Calculated properties

Formula  Symmetry  Case  Method  Remark  Isotropic hyperfine parameter a for ⁴⁷Ti [MHz]  Dipolar hyperfine constant T for ⁴⁷Ti (A∥ = a_iso + 2T) [MHz]  Nuclear quadrupole coupling constant CQ of ⁴⁷Ti [MHz]  EFG asymmetry (Vxx − Vyy)/Vzz  Atomic spin population (Voronoi partitioning) [electrons]  Local s-channel spin population (PAW-sphere projection) [electrons]
anatase titania  I41/amd  Ti-site Y (Y_{Ti}), charge +1, spin 1, about D2d symmetry, nucleus: Ti with 6 O at 1.83 to 2.14 Å, 2.14 Å from the atom with the most spin, mean of 4 alike  HSE06  a lower, rearranged state exists  1.36  -0.09  29.2  0.50  -0.019  -0.001